DFT results

crystal, space group, system, method, remark, result
(0 1 0)-oriented ordered Mg₀.₅Cd₀.₅Te surface, "Cm, no. 8", 11.4 Å slab, BLYP, -, electron affinity 3.14 eV
Mg3Au2Zn4, C2/m, "Cd substituting for Zn (next to 2 Au, 6 Mg and 2 Zn), 1 in 16", r²SCAN+SOC, doubtful: it includes the strain energy of another functional's geometry, substitution energy 0.26 eV
Co₃Si₇, "Im-3m, no. 229", "Ga atom occupying a Si lattice site (4-fold site), 1 out of 28", SCAN+rVV10, doubtful: it includes the strain energy of another functional's geometry, substitution energy -0.11 eV
(11-20)-oriented ordered Sr₀.₅Ca₀.₅AuSn surface, "P-3m1, no. 164", 9.6 Å slab, r²SCAN, -, density of states within about 0.2 eV of the Fermi level 0.369 states/eV per atom
Pb8Se3Te5, P-4m2, "neutral Te vacancy (site 4 of 4), 32-atom cell, from the pure elements", rVV10, doubtful: it includes the strain energy of another functional's geometry, defect formation energy 1.76 eV
VWGe4, P4/mmm, "(110) surface, 9.3 Å film", GGA-PBEsol, -, net moment 0.13 μB/atom
stannite CdCu₂SiTe₄, "I-42m, no. 121", "B atom occupying a Cu lattice site, 1 out of 8", GGA-PBEsol, -, theoretical gap between filled and empty levels 0.000 eV
Ni5Ga2Sb, I4/mmm, "(100) surface, 9.3 Å film", rev-vdW-DF2, -, work function 4.89 eV